Crystal; Space group; Theory; Plasma frequency [eV]; Rms Fermi velocity [×10⁵ m/s]; Resistivity times mean free path [×10⁻¹⁶ Ω m²]; Lowest plasma frequency [eV]; Highest plasma frequency [eV]; Resistivity times mean free path along best axis [×10⁻¹⁶ Ω m²]
SnZrSe3S; Pmn2_1; r²SCAN+rVV10; 0.76; 2.34; 214; 0.32; 0.98; 128